First-principles data

Calculations on Bi2MgIrO6 (P21/c) with r²SCAN yield a Bader partial charge averaged over Bi sites of 1.93 e, a Bader partial charge averaged over Mg sites of 1.76 e, a Bader partial charge averaged over Ir sites of 1.71 e and a Bader partial charge averaged over O sites of -1.22 e.

With r²SCAN, we obtain for RaSn(BO3)2 (R-3) a Sn 5s orbital occupancy per atom of 0.6, a band center ε_5s − E_VBM of occupied Sn states of -7.38 eV, a Sn 5p orbital occupancy per atom of 1.0, a band center ε_5p − E_VBM of occupied Sn states of -4.81 eV, a B 2p orbital occupancy per atom of 1.0 and a band center ε_2p − E_VBM of occupied B states of -4.11 eV.

Calculations on Rb2TlVSe4 (I-42m) with HSE yield a computed band gap Eg of 2.2 eV.

Calculations on ordered V3W0.75Mo0.25 (P4/mmm) with r²SCAN yield a V-3d N(EF) per eV per V atom of 1.22, a W-5d N(EF) per eV per W atom of 0.48 and a Mo-4d N(EF) per eV per Mo atom of 0.47.

With r²SCAN, we obtain for Y4RhCu3 (Pmm2) a computed band gap Eg of 0.0 eV.

Calculations on Tl2CS3 (C2/c) with r2SCAN+rVV10 shifted to the HSE06 gap yield a refractive index at 589 nm for light polarized at 24° to a of 2.71, a n (λ = 589 nm, E at 53° to c) of 3.28 and a refractive index along the b axis at 589 nm of 3.29.

With r²SCAN, we obtain for BaCuIn2 (Cmcm) a Ba-5d N(EF) per eV per Ba atom of 0.49, a Cu-3d N(EF) per eV per Cu atom of 0.090, an In-5s N(EF) per eV per In atom of 0.053 and an In-5p N(EF) per eV per In atom of 0.43.

With r²SCAN, we obtain for BaAg2TiS4 (I222) a C44 of 14.0 GPa, a C55 of 10.1 GPa and a C66 of 19.3 GPa.

With r2SCAN+rVV10, we obtain for NbTeSe (R3m) a first-neighbor distance r(Nb–Se) of 2.60 Å and a first-neighbor distance r(Nb–Te) of 2.81 Å.

Calculations on CaZrSe3 (P63/mmc) with HSE yield a computed band gap Eg of 0.0 eV.

Calculations on Ba6Co2ON6 (R-3) with r²SCAN yield a Bader partial charge averaged over Ba sites of 1.37 e, a Bader partial charge averaged over Co sites of 0.87 e, a Bader partial charge averaged over O sites of -1.44 e and a Bader partial charge averaged over N sites of -1.40 e.

With HSE, we obtain for (O2)SnF5 (C2) a maximum absolute site-projected moment within O spheres of 0.30 μB.